{"formula": "cubic BN", "case": "Mn substituting for B (MnB), charge 0, spin 2, about D2d symmetry, nucleus: B with 4 N at 1.54 to 1.58 Å, 2.6 Å from the atom with the most spin, mean of 8 alike", "xc": "PBEsol on HSE06 geometries", "remark": "the ground state is unsure; the sign means little, as η is near 1", "quadrupole coupling eQVzz/h of ¹¹B [MHz]": -0.23}